First-principles data

crystal; symmetry; system; functional; remark; result
AlP; F-43m; antiphase boundary on (110), after sliding sideways from the ideal structure, repeated every 29 Å; TASK on r²SCAN geometries; not checked against measurements; "computed bandgap narrowing 0.910 eV; valence band maximum relative to that of the perfect crystal 0.820 eV; CBM shift relative to the perfect crystal -0.090 eV"
otherwise H-saturated Ge(110); -; "reaction SiH2(g) → SiH2* (addition to dangling bonds; the Si atom bridges the two sites) at two bonded surface atoms (bare Ge and bare Ge), 1.36 nm² cell"; r²SCAN+rVV10; a structure isn't fully relaxed; zero-point correction to ΔE_rxn, from the separated reactants to the product 0.16 eV
Ru2Al3; I4/mmm, #139; Al randomly substituted for Ru, 6.0 per 100 lattice sites, or 15% of the Ru sites; GGA-PBEsol; -; "rms displacement u_rms of atoms from their lattice sites 0.11 angstrom; largest principal strain against the perfect crystal at equal volume (in any cell, uncertain by up to 2 points) 0.6 %"
Mo2N; I41/amd, #141; titanium atom occupying a molybdenum lattice site; PBEsol on r²SCAN geometries; "not checked against measurements; the host's order may not be its lowest; the perfect host can distort, which makes this less sure; may not be converged with the cell's size"; solution energy of Ti relative to bulk Ti and bulk Mo -2.23 eV
Si(111), with one H on each top Si atom; -; etch step (*Si)GeHF2 → *SiF + GeHF(g) (GeHF leaving), 1.15 nm² cell; transition-state theory on ωB97M-V//r²SCAN+rVV10; r2SCAN+rVV10 missed its lab check on barriers; "log10 of the first-order rate constant k (s⁻¹) for crossing the barrier at 25 °C -9.0; log10 of the first-order rate constant k (s⁻¹) for crossing the barrier at 250 °C 0.4; log10 of the first-order rate constant k (s⁻¹) for crossing the barrier at 600 °C 5.5"
Pd2Si; P-62m, #189; silicon vacancy defect; r²SCAN; "not checked against measurements; the vibrations may not be converged with the k-points; a lower path may exist; the crystal distorts easily, so it may depend on the cell; may be far off, as the crystal is nearly unstable"; ν* (Vineyard), ⊥ c 0.79 THz
gas-phase dissociative ionization e⁻ + GaMe2(NMe3) → GaMe(NMe3)⁺ + CH3 + 2 e⁻; -; -; B2GP-PLYP-D3(BJ)//ωB97X-D3(BJ); not checked against measurements; reaction threshold energy from thermochemistry at 0 K 7.94 eV
product complex of the gas-phase silylation Ni(acac)2 + SiH4 → Ni(SiH3)(acac) + Hacac; -; "triplet; Hacac: acetylacetone (enol), acac: acetylacetonate"; ωB97M-V//ωB97X-D3(BJ); "not checked against measurements; a ground state's spin is unsure"; 298 K enthalpy referenced to the isolated reactants 84.3 kJ mol⁻¹
gas-phase dissociative ionization e⁻ + Ir(C5Me5)(C2H4) → Ir(C5Me5)⁺ + C2H4 + 2 e⁻; -; -; PBE0-D3(BJ)//ωB97X-D3(BJ); not checked against measurements; reaction threshold energy from thermochemistry at 0 K 8.73 eV
amorphous oxide with a metal composition of In:Ga:Zn = 1:3:6; -; "O atom (bonded to 1 Ga and 3 Zn; 2.99 Å from the defect) at an O vacancy holding two H (charge 0; as two H on metals; the missing O was bonded to 1 Ga and 3 Zn; nearest metals Ga at 1.9 Å, Zn at 2.0 Å, Zn at 2.0 Å, Zn at 2.3 Å and Ga at 3.4 Å)"; LAK on r²SCAN geometries; "such values missed their lab check; a learned potential made the glass"; ¹⁷O C_Q -2.68 MHz
(101)-oriented α-cristobalite SiO2 capped with 4.9 Cl atoms per nm² of surface; -; Mo(CO)6 adsorbed, 1.63 nm² cell; transition-state theory on HSE06-D3(BJ)//r²SCAN+rVV10; not checked against measurements; "log10 k_des (k_des in s⁻¹) for desorption of the intact molecule at 150 °C 11.8; log10 k_des (k_des in s⁻¹) for desorption of the intact molecule at 250 °C 12.8"
amorphous oxide with a metal composition of In:Ga:Zn = 2:2:1; -; "O atom (bonded to 1 In, 1 Ga and 1 Zn; 2.76 Å from the defect) at interstitial H (charge +1; as a hydroxyl; nearest metals Zn at 2.4 Å, Zn at 2.4 Å, In at 2.7 Å, In at 3.4 Å and Ga at 3.5 Å)"; r²SCAN; "such values missed their lab check; a learned potential made the glass"; "¹⁷O C_Q 4.88 MHz; electric field gradient asymmetry parameter 0.12"
NH3* + O* reaction yielding NH2* + OH* on the Si-terminated (021) face of TiSi2 in the C49 structure (axis convention a < c < b); -; -; harmonic transition-state theory on r²SCAN+rVV10//rev-vdW-DF2; the same calculation in rev-vdW-DF2 missed its lab check on barriers; "log10 of the forward rate constant in s⁻¹ at 200 °C, per site at unit coverages 12.4; log10 of the forward rate constant in s⁻¹ at 300 °C, per site at unit coverages 12.4; log10 of the forward rate constant in s⁻¹ at 400 °C, per site at unit coverages 12.4; log10 of the site-normalized backward rate constant in s⁻¹ at unit coverages, 300 °C 4.7"
the reaction Me-amd* → CH3NC(CH3)NCH2* + H* on Al-terminated RuAl(100); -; Me-amd: N,N'-dimethylacetamidinate; harmonic transition-state theory on rev-vdW-DF2; this method missed its lab check on barriers; "base-10 logarithm of the forward reaction rate constant in s⁻¹ at 200 °C -2.9; base-10 logarithm of the forward reaction rate constant in s⁻¹ at 300 °C -0.2; base-10 logarithm of the forward reaction rate constant in s⁻¹ at 400 °C 1.7; log10 of the site-normalized backward rate constant in s⁻¹ at unit coverages, 300 °C 3.0"
amorphous HfO2 surface with an OH density of 6.7 nm⁻²; -; "reaction O-H* + MoO2Cl2 → O-MoO2Cl* + HCl at a full inhibitor layer of butylphosphonic acid (bound by BuPO3H2 + OH* → PC4H10O3* + H2O; 3.3 per nm²), 1.19 nm² cell, gas at 10 Pa"; transition-state theory on ωB97M-V//r²SCAN+rVV10; "not checked against measurements; one patch of a glass that a learned potential made; with estimated vibrations"; log10 of the surface reaction rate constant relative to the adsorbed state, k in s⁻¹, T = 400 °C 7.0
isolated Al⁰–Te⁰ atom pair; -; lowest electronic state found, head-on collision, by centre-of-mass energy; scalar-relativistic MP2; "not checked against measurements; less sure, as one determinant describes the pair poorly"; internuclear separation at closest approach for E = 1000 eV 0.545 angstrom